formula  case  functional  remark  attacked germanium to leaving germanium distance [Å]  Ge–O distance (attacked atom to the molecule's O) [Å]  internuclear distance r from the transferred H to the O of the attacking molecule [Å]  r(leaving Ge···transferred H) [Å]
amorphous phase of GeSe  reaction Ge-Ge + H2O → Ge-OH + H-Ge of one molecule with one Ge-Ge bond, at one 2.47 Å bond picked as typical, with the attacked Ge bonded to 2 Se and 2 Ge, and the leaving Ge to 2 Se and 2 Ge at angles of 91°, 102° and 151° to the bond, with the molecule beside it, before it reacts  r2SCAN+rVV10  a learned potential made the glass  2.47  5.90  0.98  6.48